Computed values

We ran GGA-PBEsol on an ultrathin sheet of In3AlGa2S6 (remark: doubtful: the cell and its end members may not have kept one structure) and found that its mixing enthalpy ΔH_mix with respect to InGaS2 and InAlS2 in the same 2D structure is -2.585 meV atom⁻¹.